formula	space group	system	method	remark	Al-O bond length (most elongated bond of this type) under a tensile strain of 15% [Å]	Al-O bond length (most elongated bond of this type) under a tensile strain of 17.5% [Å]	Al-O bond length (most elongated bond of this type) under a tensile strain of 20% [Å]	Al-O bond length (most elongated bond of this type) under a tensile strain of 21.2% [Å]	Al-O bond length (most elongated bond of this type) under a tensile strain of 22.5% [Å]
Al2O3 (alumina)	R-3c, #167	corundum lattice, stretched along [0001] with full lateral and shear relaxation	r²SCAN	past the first instability in r2SCAN	2.087	2.136	2.211	2.251	2.312